rhombohedral Sc2Y in R-3m
functional: DFT-PBEsol
DOS within ~0.2 eV of EF: 1.651 states/eV per atom
average Fermi velocity: 2.186 10⁵ m/s
isotropically averaged Drude plasma energy: 3.187 eV
ωp (basal plane): 3.289 eV
bare c-axis plasma frequency ωp,c: 2.971 eV
direction-averaged resistivity scaling figure of merit (ρ0λ): 12.84 10⁻¹⁶ Ω m²

orthorhombic Cu3Nb2 in Immm
functional: DFT-r2SCAN
theoretical density: 8.814 g/cm^3
average nearest-neighbor distance: 2.653 Å
lattice constant a: 2.701 Å
b: 3.821 Å
unit-cell edge length c: 13.74 Å
⟨d⟩ from the Cu site to its 12 NNs: 2.712 Å

monoclinic Ag2Lu2Se3S in Cm, P = 2 GPa
functional: DFT-r2SCAN
remark: without LO-TO splitting
highest optical phonon frequency at Γ: 297 1/cm

Ti4Nb4Se3S in I4mm
functional: r2SCAN+D3(BJ)
E_form: -0.92 eV per atom

Pd3SeS5 in R3
functional: HISS
theoretical VBM–CBM gap: 0.00 eV

monoclinic Al2Ca6O in C2/m
functional: MACE-MPA-0 (machine-learned potential)
lowest zone-centre optic mode frequency (negative when imaginary): 19.99 1/cm

tetragonal BeMgGe2As4 in I-4, in the MgBeGe2P4 lattice
functional: DFT-PBEsol
remark: doubtful
mean clamped-ion dielectric constant: 12.32
orientationally averaged refractive index in the long-wavelength limit: 3.510

tetragonal Ag2PdLiZr8 in I4/mmm, +1.5% shear, axes [100] and [001]
functional: DFT-r2SCAN
DOS within ~0.4 eV of EF: 0.673 states/eV per atom
total energy per atom referenced to zero strain: 0.846 meV per atom
shear stress τ: 0.881 GPa

tetragonal lanthanum vanadate in I41/amd, P = 3 GPa
functional: DFT-HSE06
theoretical lowest direct band-gap energy E_dir: 4.705 eV

monoclinic ordered HfS1.25Te0.75 in Pm
functional: rVV10
compression modulus: 32 GPa

InB3Sb4 in Cm
functional: HISS
remark: doubtful
theoretical lowest direct band-gap energy E_dir: 0.397 eV

Ba4PbO5 in I4
functional: SevenNet-l3i5 (machine-learned potential)
remark: without LO-TO splitting
highest optical phonon frequency at Γ: 367 1/cm

tetragonal PdMoV2 in P4/nmm
functional: DFT-PBEsol
mean atomic volume: 14.0 Å³/atom

hexagonal Zn2CaSi2 in P63/mmc
functional: DFT-PBEsol
theoretical density: 3.856 g/cm^3
average nearest-neighbor distance: 2.544 Å
lattice constant a: 4.148 Å
unit-cell edge length c: 13.12 Å
⟨d⟩ from the Zn site to its 4 NNs: 2.459 Å

monoclinic FeNb3 in C2/m
functional: PET-OMat-S (machine-learned potential)
ω_max(Γ) of the simulation cell: 257.4 1/cm

orthorhombic PdRb2F3Br in Amm2
functional: SevenNet-0 (machine-learned potential)
lowest zone-centre optic mode frequency (negative when imaginary): 38.79 1/cm